tetragonal HfNiSi2Ti (100) surface (I-4m2), 3.8 Å film; GAM (remark: doubtful: it includes the strain energy of another functional's geometry); surface energy per unit area 1.99 J/m^2
Hf4ZrSe8Te2 (Cm); r²SCAN+D3(BJ); E_form -1.44 eV/atom
orthorhombic CuRh3Zn2 (Cmmm); PBEsol; cell volume per atom 13.0 Å³ per atom
monoclinic Al5Ru6Ta (C2/m), Au atom occupying a Ru lattice site (Au_Ru) (next to 7 Al, 6 Ru and 1 Ta), 1 in 18; SevenNet-0 (machine-learned potential); substitution energy 0.38 eV
monoclinic Nb3Se8W (Cm); OFR2 (remark: doubtful: it includes the strain energy of another functional's geometry); E_form -0.86 eV/atom
orthorhombic Ir2Pt (010) surface (Cmcm), 11.6 Å film; r2SCAN; electron work function 5.70 eV
thortveitite-type indium digermanate (C2/m), Pt atom occupying an In lattice site (Pt_In), 1 in 6; HSE06; calculated largest gap near EF 2.179 eV; calculated electronic gap between occupied and empty levels 2.179 eV; total magnetic moment per cell 1 μ_B; highest spin magnetic moment among all atomic sites 0.582 μ_B; vs measured: undoped In2Ge2O7 (C2/m): band gap 4.43 eV
TaMoS3Se (Cm), sheet, 1 layer; r2SCAN (remark: doubtful); electron work function 5.90 eV
orthorhombic strontium thioaluminate (Cccm), neutral Al monovacancy (V_Al), 28-atom cell, from the pure elements; PET-OMat-S+D3(BJ) (machine-learned potential); defect formation enthalpy ΔHf 5.30 eV
monoclinic AsNbPTa (Cc), Si atom occupying an As lattice site (Si_As) (site 1 of 2), 1 in 8; r2SCAN; substitution energy 1.00 eV
Ti3Ta2Nb2Ru7 (Pm), neutral Ru vacancy (site 3 of 7), 28-atom cell; r2SCAN; density of states N(E) averaged over approximately EF ± 0.4 eV 0.593 states/eV per atom
hexagonal Co3Ni (10-10) surface (P6_3/mmc), 8.5 Å film; LDA (remark: doubtful: it includes the strain energy of another functional's geometry); surface energy per unit area 3.16 J/m^2
Ag2CuInS4 (I-4), (100) surface, 5.6 Å film; r2SCAN; calculated Eg^dir 1.218 eV
cubic Co2FeGa (Fm-3m), W atom occupying a Ga lattice site (W_Ga), 1 in 8; optPBE-vdW (remark: doubtful: it includes the strain energy of another functional's geometry); substitution energy 1.36 eV
trigonal F6MgZn2 (10-10) surface (P-31m), 13.3 Å film; HSE06; calculated bandgap energy 6.71 eV
tetragonal B12BaY (P4/mmm), neutral interstitial Y (Y_i), 28-atom cell, from the pure elements; HSE06 (remark: doubtful: it includes the strain energy of another functional's geometry); defect formation enthalpy ΔHf 5.46 eV
A15 GeV3, As atom occupying a Ge lattice site (As_Ge), 1 in 8; MACE-MPA-0 (machine-learned potential); substitution energy -0.19 eV
TaPd2Cu (I4/mmm), neutral Cu-on-Pd antisite, 32-atom cell; optB88-vdW; density of states N(E) averaged over approximately EF ± 0.4 eV 0.607 states/eV per atom
tetragonal rubidium aluminate (110) surface (I-42d), 7.9 Å film; r²SCAN+D3(BJ)-ATM; surface energy per unit area 1.39 J/m^2
monoclinic Br2CsIn (001) surface (C2/c), 13.3 Å film; PBEsol; valence band maximum below the vacuum level 4.46 eV
orthorhombic BaGaInO4 (Imma); HSE06; calculated bandgap energy 2.90 eV
MgHfCuZn (F-43m), (110) surface, 4.5 Å film; r2SCAN; density of states N(E) averaged over approximately EF ± 0.2 eV 0.568 states/eV per atom
monoclinic In5Pt (P2_1/m); PBEsol; calculated bandgap energy 0.00 eV
orthorhombic Ca2O3V (Immm), neutral O monovacancy (v_O) (site 2 of 2), 36-atom cell; r²SCAN+D3(BJ); calculated largest gap near EF 1.970 eV; calculated electronic gap between occupied and empty levels 1.970 eV